First-principles data

r2SCAN run on BaMgTe2 [R3m, rhombohedral] finished: ε(0) = 15.8
r2SCAN+rVV10 run on CoSr2I6 [C2/m] finished: highest spin moment of any atom = 2.556 μ_B